When the reaction NbH3Cp2* → NbH2Cp2* + H* on Si-terminated NbSi2(10-12) precovered with 4.9 I per nm² (2.05 nm² cell) is calculated with rev-vdW-DF2 (remark: this method missed its lab check on clean surfaces' barriers; the surface itself rearranges; it binds differently on the clean surface), the ΔE_TS relative to the clean surface (gas-phase reference for both) is 0.87 eV.
We ran optB88-vdW//rev-vdW-DF2 on the reaction Al(hfac)* → Al* + hfac* on Al-terminated θ-CuAl2(001) precovered with 8.2 F per nm² (1.83 nm² cell, hfac: hexafluoroacetylacetonate) (remark: the same calculation in rev-vdW-DF2 missed its lab check on clean surfaces' barriers; the barrier may be too high, as the path starts above the reactants' lowest state; the surface itself rearranges; the layer rearranges into a higher form than its reference, and a lower one may exist; may include a further rebuilding of the surface; the clean surface's cell may differ in width; it binds differently on the clean surface) and found that its ΔE_TS relative to the clean surface (gas-phase reference for both) is 1.63 eV.
We ran optB88-vdW//rev-vdW-DF2 on HCHO* → HCO* + H* on Cp-precovered Rh(111) (1.9 Cp/nm²) (supercell area of 1.57 nm²) (remark: the same calculation in rev-vdW-DF2 missed its lab check on clean surfaces' barriers; the clean surface's cell may differ in width) and found that its ΔE_TS relative to the clean surface (gas-phase reference for both) is -0.06 eV.
We ran rev-vdW-DF2 on the step BH3* + F* → BH2* + HF* on Ru(0001) with a preadsorbed F coverage of 11.8 nm⁻² (supercell area of 1.02 nm²) (remark: this method missed its lab check on clean surfaces' barriers; only an estimate, as no saddle converged; it binds differently on the clean surface) and found that its ΔE_TS relative to the clean surface (gas-phase reference for both) is 2.97 eV.
When adsorbed SiH2Cl2 → adsorbed SiH2Cl + adsorbed Cl on Co/Si-terminated CoSi(100) bearing 3.2 Me-amd ligands per nm² (1.56 nm² cell, Me-amd: N,N'-dimethylacetamidinate) is calculated with optB88-vdW//rev-vdW-DF2 (remark: the same calculation in rev-vdW-DF2 missed its lab check on clean surfaces' barriers; the layer has a lower arrangement that the search missed; it binds differently on the clean surface; the clean surface's cell may differ in width), the ΔE_TS relative to the clean surface (gas-phase reference for both) is 1.07 eV.
We ran r2SCAN+rVV10//rev-vdW-DF2 on the reaction Mo(PF3)6* → Mo(PF3)5* + PF3* on Mo(110) precovered with 6.8 O per nm² (1.75 nm² cell) (remark: the same calculation in rev-vdW-DF2 missed its lab check on clean surfaces' barriers; the clean surface's cell may differ in width; the clean surface's value is doubtful) and found that its ΔE_TS relative to the clean surface (gas-phase reference for both) is 0.39 eV.
We ran rev-vdW-DF2 on the elementary step Si3H8* ⟶ SiH3SiH2* + SiH3* on TaSi2(10-12) (Si termination) precovered with 7.9 CH3O/nm² (supercell area of 1.53 nm²) (remark: this method missed its lab check on clean surfaces' barriers; the layer has a lower arrangement that the search missed; the surface itself rearranges; counts from the reactant's rearranged layer; the top may be too high, as its layer is in a higher form than the reactant's; the search may have missed a lower arrangement of the layer; may include a further rebuilding of the surface; getting through the layer probably has a higher barrier; only an estimate, as no saddle converged; it binds differently on the clean surface; the clean surface's value is doubtful) and found that its ΔE_TS relative to the clean surface (gas-phase reference for both) is 2.37 eV.
We ran RPBE//rev-vdW-DF2 on the reaction SiH3CH3* → CH3* + SiH3* on Si-terminated MnP-type RhSi(011) (axes b < a < c) precovered with 4.4 PF3 per nm² (supercell area of 1.58 nm²) (remark: only an estimate, as no saddle converged; it binds differently on the clean surface) and found that its ΔE_TS relative to the clean surface (gas-phase reference for both) is 1.10 eV.
When the loss of one H atom from adsorbed Ir(CH2CHCH2)(CO)3 to the Ir(211) surface, leaving Ir(CH2CHCH)(CO)3* and H*, at a CH2CHCH2 precoverage of 2.2 per nm² (supercell area of 1.82 nm²) is calculated with RPBE//rev-vdW-DF2 (remark: it binds differently on the clean surface), the ΔE_TS relative to the clean surface (gas-phase reference for both) is 0.50 eV.
We ran r2SCAN+rVV10//rev-vdW-DF2 on the Langmuir–Hinshelwood step MoO2Cl2* + H* → MoO2Cl* + HCl* on H-precovered (14.8 H per nm²), Si-terminated Mo3Si(110) (supercell area of 1.35 nm²) (remark: the same calculation in rev-vdW-DF2 missed its lab check on clean surfaces' barriers; the layer rearranges into a higher form than its reference, and a lower one may exist) and found that its ΔE_TS relative to the clean surface (gas-phase reference for both) is -0.01 eV.
We ran rev-vdW-DF2 on the reaction SiH3N(CH3)2* → N(CH3)2* + SiH3* on Ru/Si-terminated CsCl-type RuSi(110) precovered with 14.4 Si per nm² (0.97 nm² cell) (remark: this method missed its lab check on clean surfaces' barriers; it binds differently on the clean surface) and found that its ΔE_TS relative to the clean surface (gas-phase reference for both) is 0.82 eV.
We ran optB88-vdW//rev-vdW-DF2 on the reaction Sc(Me-amd)Cp2* → Sc(CH3NC(CH3)NCH2)Cp2* + H* on Al/Sc-terminated Al3Sc(111) precovered with 2.0 Me-amd per nm² (2.03 nm² cell, Me-amd: N,N'-dimethylacetamidinate) (remark: the same calculation in rev-vdW-DF2 missed its lab check on clean surfaces' barriers; it binds differently on the clean surface) and found that its ΔE_TS relative to the clean surface (gas-phase reference for both) is 0.16 eV.
We ran optB88-vdW//rev-vdW-DF2 on the reaction MoBr4* → MoBr3* + Br* on Si-terminated tetragonal MoSi2(112) precovered with 6.5 Br per nm² (1.24 nm² cell) (remark: the same calculation in rev-vdW-DF2 missed its lab check on clean surfaces' barriers; the layer has a lower arrangement that the search missed; the saddle has no imaginary mode on a rigid slab; the surface itself rearranges; the layer rearranges into a higher form than its reference, and a lower one may exist; getting through the layer probably has a higher barrier; it binds differently on the clean surface) and found that its ΔE_TS relative to the clean surface (gas-phase reference for both) is 4.04 eV.
We ran rev-vdW-DF2 on the reaction Si2H6* → 2 SiH3* on Si-terminated CoSi2(111) precovered with 0.7 iPr-dad per nm² (1.49 nm² cell, iPr-dad: 1,4-diisopropyl-1,4-diazabutadiene) (remark: this method missed its lab check on clean surfaces' barriers; the clean surface's cell may differ in width) and found that its ΔE_TS relative to the clean surface (gas-phase reference for both) is -0.08 eV.
We ran RPBE//rev-vdW-DF2 on the reaction NiCp(NO)* → Ni(Cp)* + NO* on Ni-terminated δ-Ni2Si(100) (axes b < a < c) precovered with 13.4 Si per nm² (supercell area of 1.05 nm²) (remark: it binds differently on the clean surface) and found that its ΔE_TS relative to the clean surface (gas-phase reference for both) is 0.26 eV.
When the surface step H2* → 2 H* over Al-terminated Al3Ta(110) carrying 15.8 Ta per nm² (supercell area of 1.4 nm²) is calculated with optB88-vdW//rev-vdW-DF2 (remark: the same calculation in rev-vdW-DF2 missed its lab check on clean surfaces' barriers; it binds differently on the clean surface), the ΔE_TS relative to the clean surface (gas-phase reference for both) is -1.29 eV.
We ran RPBE//rev-vdW-DF2 on the reaction Si3H8* → SiH3SiH2* + SiH3* on Ni/Si-terminated NiSi(111) precovered with 1.9 dmap per nm² (1.54 nm² cell, dmap: 1-dimethylamino-2-propoxide) (remark: the layer has a lower arrangement that the search missed; getting through the layer probably has a higher barrier; only an estimate, as no saddle converged; the clean surface's cell may differ in width) and found that its ΔE_TS relative to the clean surface (gas-phase reference for both) is 0.51 eV.
We ran RPBE//rev-vdW-DF2 on the reaction AlH3(N(CH3)3)* → AlH3* + N(CH3)3* on Al/Ni-terminated NiAl(110) precovered with 1.2 iPr-dad per nm² (1.64 nm² cell, iPr-dad: 1,4-diisopropyl-1,4-diazabutadiene) (remark: the barrier may be too high, as the path starts above the reactants' lowest state; the clean surface's cell may differ in width; the clean surface's value is doubtful) and found that its ΔE_TS relative to the clean surface (gas-phase reference for both) is 1.06 eV.
When the reaction Al(CH3)3* → Al(CH3)2* + CH3* on Al-terminated RuAl(100) precovered with 1.9 dmbd per nm² (1.61 nm² cell, dmbd: 2,3-dimethylbutadiene) is calculated with rev-vdW-DF2 (remark: this method missed its lab check on clean surfaces' barriers; the clean surface's cell may differ in width), the ΔE_TS relative to the clean surface (gas-phase reference for both) is 0.58 eV.
We ran r2SCAN+rVV10//rev-vdW-DF2 on the reaction SiH3CH3* → CH3* + SiH3* on Si-terminated PtSi(011) (axes b < a < c) precovered with 15.8 Si per nm² (supercell area of 1.58 nm²) (remark: the same calculation in rev-vdW-DF2 missed its lab check on clean surfaces' barriers; the search may have missed a lower arrangement of the layer; it binds differently on the clean surface) and found that its ΔE_TS relative to the clean surface (gas-phase reference for both) is 0.73 eV.
When the reaction Ti(N(CH3)2)4* → Ti(CH3NCH2)(N(CH3)2)3* + H* on Si-terminated C54-TiSi2(111) precovered with 13.2 H per nm² (supercell area of 1.82 nm²) is calculated with RPBE//rev-vdW-DF2 (remark: the layer has a lower arrangement that the search missed; the surface itself rearranges; counts from the reactant's rearranged layer; the search may have missed a lower arrangement of the layer; may include a further rebuilding of the surface), the ΔE_TS relative to the clean surface (gas-phase reference for both) is 0.74 eV.